Simulation summary

1. ZrVPt6 (P4/mmm): r2SCAN meta-GGA states at the Fermi level 0.47 per eV per atom
2. Hf4Ni7Ge6 (Im-3m): r2SCAN meta-GGA states at the Fermi level 0.71 per eV per atom
3. ThCd2Sn (P4/mmm): r2SCAN meta-GGA states at the Fermi level 0.51 per eV per atom
4. Sc5TiZn6 (Cmmm): r2SCAN meta-GGA states at the Fermi level 0.65 per eV per atom
5. HfZr4Zn3 (P4/mmm): r2SCAN meta-GGA states at the Fermi level 0.67 per eV per atom
6. La4Y3MgTe8 (R-3m): r²SCAN+rVV10 states at the Fermi level 0.63 per eV per atom
7. CaPt4P2 (P42/mnm): r2SCAN meta-GGA states at the Fermi level 0.37 per eV per atom
8. La2In8Al (P4/mmm): r2SCAN meta-GGA states at the Fermi level 0.42 per eV per atom
9. Y2PtN2 (I4/mmm): r2SCAN meta-GGA states at the Fermi level 0.052 per eV per atom
10. Au6In2Ga (P-3m1): r2SCAN meta-GGA states at the Fermi level 0.33 per eV per atom
11. LaMg5Sn2 (Immm): r2SCAN meta-GGA states at the Fermi level 0.38 per eV per atom
12. Mg2Pd5Pt4 (P-1): r2SCAN meta-GGA states at the Fermi level 0.97 per eV per atom
13. Au2SbAs (R-3m): r2SCAN meta-GGA states at the Fermi level 0.44 per eV per atom
14. CaCu3Sn2 (C2/m): r2SCAN meta-GGA states at the Fermi level 0.35 per eV per atom
15. La2CoCu (Amm2): r2SCAN meta-GGA states at the Fermi level 0.68 per eV per atom
16. ZrTiNi (Pnma): r2SCAN meta-GGA states at the Fermi level 0.82 per eV per atom